Crystal  Symmetry  System  Method  Remark  Isotropic hyperfine coupling A_iso of the ⁷³Ge nucleus [MHz]  ⁷³Ge axial hyperfine parameter b (defined by A∥ = a + 2b) [MHz]
diamond-cubic Ge  Fd3̄m, cubic  vanadium at an interstitial site, at the measured lattice, charge +1, spin 2, about Td symmetry, nucleus: Ge with 4 Ge at 2.43 to 2.51 Å and 1 V at 2.57 Å, 2.57 Å from the atom with the most spin, mean of 4 alike  r²SCAN on HSE06 geometries  a mean over unlike nuclei or directions; the isotropic part lacks core polarization  3.70  0.19